Calculated properties

When Ag₂CdGeS₂Se₂ (Fmm2) is calculated with HSE, the calculated E_g^dir is 1.141 eV.